Simulation summary

| Formula | Case | Functional | Remark | Standard Gibbs energy change at 25 °C [kJ/mol] |
|---|---|---|---|---|
| aqueous conversion of [Ce(CO3)(H2O)7]⁺ (capped square antiprismatic, doublet, ligand bound by 2 O) to [Ce(HCO3)(OH)(H2O)5]⁺ (capped trigonal prismatic, doublet, ligand bound by 1 O, protonated at O) | balanced by liquid water; ligand, in any protonation state: carbonate | r2SCAN-D4/SMD//B3LYP-D4 with no outer waters | not checked against measurements; Ce's f orbital was held fixed, which can move it by several kJ/mol | 23.5 |